DFT results

With r²SCAN, we obtain for Mn3GeC (space group Cmcm) a shear modulus of 83 GPa and a Young modulus of 205 GPa.
Calculations on CsAu3Sn (space group Pm-3m) with r2SCAN+rVV10 yield a shear modulus of 13 GPa and a Young modulus of 36 GPa.
With r2SCAN+D4, we obtain for Ge2Sb4Se3 (space group P-3m1) a shear modulus of 18 GPa and a Young modulus of 46 GPa.
Calculations on CuFeO(AsO4) (space group Pnma) with r²SCAN yield a shear modulus of 47 GPa and a Young modulus of 125 GPa.
Calculations on Tl4SnS3 (space group P2_1/c) with r2SCAN+rVV10 yield a shear modulus of 8.7 GPa and a Young modulus of 23.1 GPa.
Calculations on WMo2N6 (space group Cmcm) with r²SCAN yield a shear modulus of 224 GPa and a Young modulus of 557 GPa.
With r2SCAN+U, we obtain for V4Mo2O13 (space group P1) a shear modulus of 49 GPa and a Young modulus of 119 GPa.
With r²SCAN, we obtain for CuNiF8 (space group C2/c) a shear modulus of 31 GPa and a Young modulus of 77 GPa.
With r²SCAN, we obtain for MgBeSe2 (space group I-42d) a shear modulus of 30 GPa and a Young modulus of 78 GPa.
Calculations on Zr3NS4O17F5 (space group P1) with r²SCAN yield a shear modulus of 12 GPa and a Young modulus of 31 GPa.
Calculations on ordered Be3As0.5P1.5 (space group P-3m1) with r²SCAN yield a shear modulus of 68 GPa and a Young modulus of 163 GPa.
With r2SCAN+U, we obtain for Cu2Co3O5 (space group P-3m1) a shear modulus of 51 GPa and a Young modulus of 139 GPa.